First-principles data

Q: What does r²SCAN give for tetragonal Ca2AuAl7 in P4mm?
A: The elastic modulus c11 is 113 GPa, the elastic modulus c12 is 49.8 GPa, the elastic modulus c13 is 40.0 GPa, the elastic modulus c33 is 158 GPa, the elastic modulus c44 is 50.5 GPa and the elastic modulus c66 is 41.7 GPa.

Q: What does r2SCAN+rVV10 give for monoclinic Ba4As2O in P21/m?
A: The elastic modulus c11 is 46.0 GPa, the elastic modulus c12 is 14.2 GPa, the elastic modulus c13 is 21.9 GPa, the elastic modulus c22 is 42.0 GPa, the elastic modulus c23 is 13.6 GPa and the elastic modulus c33 is 73.0 GPa.

Q: What does r²SCAN give for tetragonal NbVAl2 in P4/mmm?
A: The elastic modulus c11 is 176 GPa, the elastic modulus c12 is 157 GPa, the elastic modulus c13 is 91.9 GPa, the elastic modulus c33 is 257 GPa, the elastic modulus c44 is 123 GPa and the elastic modulus c66 is 139 GPa.

Q: What does r²SCAN give for Y4MgZn2Al in R-3m?
A: The elastic modulus c11 is 118 GPa, the elastic modulus c12 is 35.8 GPa, the elastic modulus c13 is 22.2 GPa, the elastic modulus c33 is 126 GPa, the elastic modulus c44 is 29.7 GPa and the elastic modulus c14 is -13.9 GPa.

Task: estimate the r²SCAN result for orthorhombic NiRu3Ga4 in Pmmm.
Answer: elastic modulus c11 327 GPa, elastic modulus c12 165 GPa, elastic modulus c13 139 GPa, elastic modulus c22 350 GPa, elastic modulus c23 141 GPa and elastic modulus c33 334 GPa

Task: estimate the r²SCAN result for monoclinic SrO2 in C2/c.
Answer: elastic modulus c46 -5.2 GPa

Q: What does r2SCAN+rVV10 give for monoclinic Ba2GeBiAs in P21/m?
A: The elastic modulus c46 is -1.6 GPa.

Task: estimate the r²SCAN result for trigonal TlVTeO6 in P312.
Answer: elastic modulus c11 171 GPa, elastic modulus c12 104 GPa, elastic modulus c13 24.2 GPa, elastic modulus c33 44.1 GPa, elastic modulus c44 14.8 GPa and elastic modulus c15 -7.7 GPa